Computed values

crystal	space group	case	method	remark	formation enthalpy [eV atom⁻¹]
GeBi₂Se₂Te₂	Pmm2	-	PET-OMAD-S (machine-learned potential)	-	-0.13
K₂SbNbO₆	Pm	-	DFT (r2SCAN)	-	-2.30
MoB4	Immm	-	PET-OMat-S (machine-learned potential)	-	-0.13
L21 ZnCo₂Ge	-	-	DFT (r2SCAN)	doubtful	-0.04
TaW₂Mo	C2/c	-	DFT (PBEsol)	-	-0.08
Zr2PbSiO8	I-4m2	-	DFT (PBEsol)	-	-2.58
Cd5S3Se2	R3m	-	DFT (PBEsol)	-	-0.59
CdPbSTe	R3m	-	DFT-LDA	-	-0.42
CuSnO2	-	sheet	DFT (PBEsol)	-	-0.86
KHfAsCl₂	P6̄m2	-	PET-OMat-S (machine-learned potential)	-	-1.44
WMoSe4	Pm	-	optB88-vdW	-	-0.52
Ti₃Co₃Ge₂Si	P6̄	-	DFT (PBE)	doubtful: it includes the strain energy of another functional's geometry	-0.62
ZrTaAlC	P3m1	-	DFT-LDA	-	-0.66
GeTiO₄	F4̄3m	-	DFT (r2SCAN)	doubtful: it includes the strain energy of another functional's geometry	-2.44
GeSb₂S₄	I4̄m2	-	rVV10	-	-0.29
Ti₅CN₄	R3̄m	-	DFT (PBEsol)	-	-1.98